Calculated properties

formula; symmetry; case; theory; remark; result
additional C atom in a-Mo₂C; -; in one cell, at the highest saddle of the easiest endless path, with nearby atoms C 1.41, Mo 2.05, Mo 2.07, Mo 2.08, Mo 2.60 Å away, without zero-point energy; PBEsol on rescaled r²SCAN geometries; "not checked against measurements; exchange with the host's own atoms wasn't searched, and may be easier; for H in metallic glasses such barriers are mostly above the measured ones; a learned potential made the glass"; "activation energy of permeation (per atom, from diamond) 2.22 eV; activation energy of diffusion 2.34 eV"
reaction MoO2(acac)2(g) + 11/2 O2(g) → Mo(s) + 10 CO(g) + 7 H2O(g); -; acac: acetylacetonate; CCSD(T) with measured sublimation enthalpies; -; reaction enthalpy at 298 K -16.74 eV
Al(CH₃)BrCl* → Al(CH₃)Br* + Cl* on the Al-terminated D0₂₃ ZrAl₃(110) surface; -; -; rev-vdW-DF2; -; "Al-Cl distance in the transition state (breaking bond) 2.94 Å; magnitude of the transition state's imaginary frequency (rigid slab) 73 cm-1; net Bader charge on the adsorbate in the transition state -1.26 e; zero-point correction to the forward barrier -0.01 eV"
MoF₂ surface species on tetragonal MoSi₂(110) with Mo and Si in the outermost layer; -; -; rev-vdW-DF2; -; "net Bader charge on the adsorbate -0.81 e; work function change on adsorption (one adsorbate per 1.25 nm²) -0.06 eV; highest harmonic wavenumber of the adsorbate 510 cm-1"
gas-phase dissociative electron attachment e⁻ + Si(nBu)Cl3 → SiCl3 + nBu⁻; -; -; CCSD(T)//ωB97X-D3(BJ); not checked against measurements; thermochemical threshold energy at 0 K 3.95 eV
tantalum; Im3̄m, no. 229; randomly distributed Ar_Ta substitutional defects, c = 6.0/100 per lattice site, no phonons, direction-averaged; LDA + Kubo-Greenwood on PBEsol geometries; many defects may have changed form on relaxing; "residual resistivity 43.2 μΩ cm; residual resistivity per defect concentration 7.2 μΩ cm per % of sites"
formation of [Fe(C₂H₃O₂)₂(H₂O)₄] from [Fe(C₂H₃O₂)(H₂O)₅]⁺ and C₂H₃O₂⁻ in aqueous solution with loss of H₂O; -; ligand, in any protonation state: acetate; PBE0-D3(BJ)/SMD//B3LYP-D4 with no outer waters; "the same calculation in ωB97M-V/SMD missed its lab check; the method's mean absolute error on like measurements is 10.0 log units"; log10 of the binding constant at 25 °C 5.7
hydroxylated α-cristobalite SiO₂(101) (single silanols, 4.9 OH/nm²); -; "Te atom (in C5H14OSbSiTe; bonded to Si and Sb) of the adsorbed product of the step O-Sb(OEt)2* + Te(SiMe3)2 → O-Sb(OEt)(Te(SiMe3))* + SiMe3(OEt) (earlier: Sb(OEt)3 binds at O-H and loses OEt as EtOH), adsorbate coverage of 0.61 per nm²"; r²SCAN ΔSCF on r²SCAN+rVV10 geometries; "its lab check passed, but had no case like this; its calibration, in a metal, may not carry over; the product may have lower forms; less sure, as electrons probably drifted into a level that the hole pulls down"; core-level Te 3d5/2 binding energy (from the vacuum level of the adsorbate-free surface, calibrated to one measured line) 578.55 eV
gallium nitride; -; N–Si complex (Nᵢ–Si_Ga), charge +1, spin 1/2, about Cs symmetry, nucleus: Ga with 4 N at 1.93 to 1.95 Å, 4.55 Å from the atom with the most spin, mean of 2 alike; HSE06; the isotropic part lacks core polarization; "isotropic ⁶⁹Ga hyperfine coupling a 6.50 MHz; axial ⁶⁹Ga hyperfine coupling b (A∥ = a + 2b) 1.44 MHz"
cuprite cuprous oxide; -; vacancy–Zn complex (VCu–ZnCu), minimum-energy configuration at every charge state; r²SCAN; not checked against measurements; "relaxation volume (charge 0) -19.8 Å³; slope of the formation energy with tensile biaxial strain in the (001) plane (charge 0, minimum over orientations) 18 meV/%; slope of the formation energy with tensile biaxial strain in the (001) plane (charge 0, maximum over orientations) 82 meV/%; slope of the formation energy with tensile strain under uniaxial stress along [110] (charge 0, minimum over orientations) -15 meV/%; slope of the formation energy with tensile strain under uniaxial stress along [110] (charge 0, maximum over orientations) 49 meV/%"
isolated Na adatom on the clean p(2×2) buckled-dimer Si(100) surface; -; -; r²SCAN+rVV10; "this method missed its lab check on barriers; probably depends on the cell's size"; hopping diffusion barrier in the easiest direction 0.145 eV
aluminum phosphide; F4̄3m, no. 216; Zn_Al at the P core of the 30° Shockley partial dislocation, Burgers vector 1/6⟨112⟩, line along ⟨110⟩, glide plane (111), core structure: glide set, with its core atoms paired along the line, one defect per 15.5 Å of line; r²SCAN; not checked against measurements; transition level above the bulk valence band (0/-1, in the bulk) 0.15 eV
In-Zn-O in the amorphous phase (In:Zn at. ratio 1:5); -; "O atom (bonded to 1 In and 3 Zn; 3.54 Å from the defect) at interstitial H (charge +1; as a hydroxyl; nearest metals Zn at 2.2 Å, Zn at 2.4 Å, Zn at 2.6 Å, Zn at 2.7 Å and In at 2.8 Å)"; r²SCAN; "not checked against measurements; a learned potential made the glass; without the cell's charged background, about 0.2 eV higher per unit of positive charge; with the core hole its sign may differ"; "initial-state O 1s binding-energy shift (relative to its element's mean in the defect-free film) 0.30 eV; initial-state O 1s binding-energy shift (relative to the same atom without the defect) 0.15 eV"
gaseous CHFClBr; -; name: bromochlorofluoromethane; G0W0@ωB97X-D3(BJ)//ωB97X-D3(BJ); not checked against measurements; "binding energy of occupied level 9 (counted from the highest, with levels of like energy grouped) 22.2 eV; binding energy of occupied level 10 (counted from the highest, with levels of like energy grouped) 25.6 eV; binding energy of occupied level 11 (counted from the highest, with levels of like energy grouped) 27.7 eV; binding energy of occupied level 12 (counted from the highest, with levels of like energy grouped) 39.1 eV"
solid Mn(C3HF4)(CO)5 (C3HF4 has SMILES FC(F)=[C-]C(F)F); -; molecular crystal, space group P21/c, Z = 4 in the primitive cell; rev-vdW-DF2; -; "mean Mn-C bond length 1.888 Å; shortest intermolecular F-C contact 3.05 Å; shortest intermolecular O-C contact 3.11 Å; shortest intermolecular O-H contact 2.58 Å; shortest intermolecular Mn-O contact 4.02 Å"
vanadium nitride; P6̄m2, no. 187; vacancy-mediated migration of Ca, V-site substitutional–vacancy pair, vacancy also on the V site; optB86b-vdW on r²SCAN geometries; "not checked against measurements; a structure wasn't relaxed in its final electronic state"; solute-vacancy binding energy (positive if they attract) 0.84 eV
interstitial hydrogen near the interfaces of SiO₂ with the two polar faces of GaN; -; 1.6 Å into the amorphous SiO2 from interface 1, the Ga face, (0001), of GaN against SiO2, bonded to 1 O at charge +1, bonded to 1 Ga at charge -1; r²SCAN; "one site in one model; shallow levels aren't counted"; "stable charge with the Fermi level at the VBM of GaN 1 e; stable charge with the Fermi level at the CBM of GaN -1 e"
gaseous GeCl3I; -; name: trichloroiodogermane; binary-encounter-Bethe (BEB) theory on G0W0 levels//ωB97X-D3(BJ); not checked against measurements; "total electron-impact ionization cross section at 100 eV 16.9 Å²; total electron-impact ionization cross section at 200 eV 12.7 Å²; total electron-impact ionization cross section at 500 eV 7.12 Å²; total electron-impact ionization cross section at 1000 eV 4.23 Å²"
O vacancy near the interface of orthorhombic HfO₂(100) on amorphous SiO₂; -; 3.0 Å into the orthorhombic HfO2 from interface 2, at a site bonded to 4 Hf, Fermi level at the VBM of orthorhombic HfO2, against O2 molecules; HSE06; "one site in one model; the defect moves or rebonds away from this site; a nearby site is lower; a lower state of another sort isn't counted; not checked against measurements"; formation energy (charge +2) -2.35 eV
the aqueous cleavage of the Si-O bond of Si(OSiH3)(OH)2-OH (a cluster model of SiO2) by HF2⁻ with NH4⁺; -; 3 further explicit waters, etchant at 1 mol/L, its parts already together, associative path; ωB97M-V/SMD//B3LYP-D4; "this method missed its lab check; the vibrations don't confirm a saddle"; electronic energy of the second transition state relative to the separated reactants (H transfer) -25.2 kJ/mol
amorphous oxide with a metal composition of In:Ga:Zn = 2:1:3; -; "O atom (neighbours Ga at 1.79 Å (which has 4 O), In at 2.13 Å (5 O), In at 2.17 Å (4 O); 2.68 Å from the defect) at an O vacancy (charge 0; the missing O was bonded to 1 In, 2 Ga and 1 Zn; nearest metals Ga at 1.5 Å, In at 1.9 Å, Zn at 2.0 Å, Ga at 2.4 Å and In at 3.2 Å), spectral broadening 1 eV, measured ZnO peak used as the energy calibration standard"; r²SCAN with half a core hole; "such values missed their lab check; a learned potential made the glass"; "onset of the O K-edge absorption (where the cross-section reaches 0.25 Mb) 531.42 eV; centroid of the O K-edge absorption (over 528 to 548 eV) 538.64 eV; peak energy of the O K-edge absorption (1st of 4 peaks) 533.0 eV; peak energy of the O K-edge absorption (2nd of 4 peaks) 535.1 eV; peak energy of the O K-edge absorption (3rd of 4 peaks) 538.6 eV; peak energy of the O K-edge absorption (4th of 4 peaks) 541.5 eV"
one Ca atom on suspended single-layer 1T-HfS₂ with a closest-spaced pair of V_S, one per face; -; -; HSE06+rVV10 on r²SCAN+rVV10 geometries; not checked against measurements; barrier to pass through the sheet from where it lands 2.24 eV
thermal ALD of Ni₂Al₃ on Al-terminated Ni₂Al₃(101̄1) using NiCl₂, Al(CH₃)₂Cl and H₂ in sequence; -; doses: 10 Pa for 2 s then 100 Pa for 10 s then 100 Pa for 10 s, with 5 s purges; a mean-field microkinetic model on rev-vdW-DF2 (worse than guessing on published processes); "this model missed its lab check; growth may be false or begin too cold, as the functionals may put it too far downhill; growth from the precursor alone may be false; unlimited, CVD-like growth from an endless supply of gas, with solid C favoured; the amount may depend on the film's assumed reach"; "net Al growth per cycle (400 °C) 51 atoms/nm²; net Ni growth per cycle (400 °C) 34 atoms/nm²"
ZrO₂, tetragonal, S.G. P42/nmc; -; polar-phase (101) in-plane lattice, ε∥ = +3%, this phase in its lowest-energy epitaxial orientation; HSE06 on r²SCAN+rVV10 geometries; "not checked against measurements; the tetragonal cell is distorted, and is tetragonal only on average"; calculated band gap 5.72 eV
amorphous oxide with a metal composition of In:Ga:Zn = 3:1:1; -; "Ga atom (bonded to 5 O; 3.81 Å from the defect) at an O vacancy with one H 2.2 Å away (charge -1; as H on metal; the missing O was bonded to 4 In; the metals nearest to the vacant site are In at 1.8 Å, In at 2.0 Å, In at 2.4 Å, In at 2.6 Å and In at 3.7 Å)"; r²SCAN; "such values missed their lab check; a learned potential made the glass; it may ionize in a larger cell; metals trap two of the electrons, and in HSE06 such forms are almost never as stable as charge +1"; "quadrupole coupling C_Q of ⁷¹Ga -16.2 MHz; field-gradient asymmetry η 0.71"
single titanium adatom on a bare TaC(100) surface; -; -; r²SCAN+rVV10; functionals disagree on its spin; "distance to the nearest C atom (at its lowest site) 1.93 Å; height above the clean surface's outermost atom (at its lowest site) 1.89 Å; Bader charge (at its lowest site) 0.71 e; magnitude of its Hirshfeld spin moment (at its lowest site) 1.18 μB"
gaseous Mn(CO)3; -; name: tricarbonylmanganese; G0W0@ωB97X-D3(BJ)//ωB97X-D3(BJ); not checked against measurements; "binding energy of occupied level 7 (counted from the highest, with levels of like energy grouped) 9.2 eV; binding energy of occupied level 8 (counted from the highest, with levels of like energy grouped) 14.2 eV; binding energy of occupied level 9 (counted from the highest, with levels of like energy grouped) 14.6 eV; binding energy of occupied level 10 (counted from the highest, with levels of like energy grouped) 14.9 eV; binding energy of occupied level 11 (counted from the highest, with levels of like energy grouped) 15.6 eV; binding energy of occupied level 12 (counted from the highest, with levels of like energy grouped) 16.1 eV"
H-terminated Ge(100)-(2×1) (one H per dimer atom); -; etch step (*Ge)2(*GeH)GeH + N2O(g) → (*Ge)2GeH-O-*GeH + N2(g) (N2O inserting O into the Ge-Ge dimer bond), computational cell spanning 1.28 nm² in the surface plane; r²SCAN+rVV10; -; "zero-point correction to the activation barrier (from the adsorbed state) -0.03 eV; zero-point correction to the transition-state energy (relative to the separated reactants) -0.02 eV; zero-point correction to the adsorption energy before reaction 0.01 eV; zero-point correction to the reaction energy (from the separated reactants to the separated products) -0.05 eV"
H interstitial near the amorphous Al₂O₃/bixbyite In₂O₃(001) interface; -; interface 2, 2.6 Å deep in bixbyite In₂O₃, binds 1 O when in charge state +1 and 1 In when in charge state -1; TASK; "one site in one model; the same calculation in HSE06 missed its lab check"; effective correlation energy U (charge 0) -3.28 eV
H diffusion along the (21-31) twin boundary in hcp Ru; -; -; PBEsol; the same calculation in r2SCAN missed its lab check; segregation energy from its most stable site in bulk Ru (negative if bound) -0.42 eV
trinickel silicide; Pm3̄m, no. 221; migration of the Cl interstitial, highest-energy transition state of 3D migration, Cl with 4 Ni and 1 Si neighbors, host Ni off-site; r²SCAN; -; "Bader charge of Cl -0.66 e; Bader volume of Cl 12.4 Å³"
aluminum nitride; -; vacancy–Be complex (VN–BeAl), minimum-energy configuration at every charge state; DD-r²SCAN; not checked against measurements; "lowest principal value of the elastic dipole (positive if it expands the crystal) (charge +2, Fermi level at the valence band top) -2.1 eV; middle principal value of the elastic dipole (positive if it expands the crystal) (charge +2, Fermi level at the valence band top) 1.2 eV; highest principal value of the elastic dipole (positive if it expands the crystal) (charge +2, Fermi level at the valence band top) 12.1 eV"